DFT results

Within DFT (r2SCAN), orthorhombic BeSiN2 [Pna21] is found to have a self-trapped hole (STH) binding energy of 0.15 eV and a single-particle level of the hole polaron measured from the VBM of 1.30 eV.

Within DFT (r2SCAN), monoclinic In4 O21 P6 [C2] is found to have a volumetric mass density of 3.84 g/cm^3, a signed distance to the hull of all other phases (positive above) of 28 meV per atom and an energy of cohesion of 5.12 eV/atom.

Within DFT (r2SCAN), hexagonal Co2 Gd2 I1 [P63/mmc] is found to have a theoretical band gap of 0.00 eV.

Within r2SCAN+rVV10, a (2-1-16)-oriented rhombohedral F8 Te1 Xe1 surface [R-3] is found to have a surface energy σ of 0.10 J/m^2.

triclinic Be3 Cd1 Se8 Zn4 [P1] (carriers: holes) was studied in HSE06 with spin-orbit coupling where it matters, averaged at 300 K, over all directions, where its average effective mass of holes with the HSE06 hybrid functional equals 0.57 m_0.

cubic Pt3 Th1 [Pm-3m] was studied in DFT (r2SCAN), where its shear modulus equals 43 GPa and its Young modulus equals 119 GPa.

a (001)-oriented monoclinic ordered W0.5Mo0.5O3 surface [P21/m] was studied in HSE06, as a correction to r2SCAN+rVV10, where its HSE06 depth of the valence band maximum below the vacuum level equals 9.65 eV and its HSE06 electron affinity of the most stable surface equals 6.76 eV.

Within rev-vdW-DF2, orthorhombic Ac6 I6 O5 [Pmm2] is found to have a total magnetic moment per atom of 0.00 μB per atom.